DFT results

At the AM05 level, neutral antisite B on the As sublattice (site 2 of 2) in B5N3As2 [R3m] (relative to the pure elements, supercell of 40 atoms) (remark: doubtful: it includes the strain energy of another functional's geometry) shows a defect formation energy of -2.67 eV.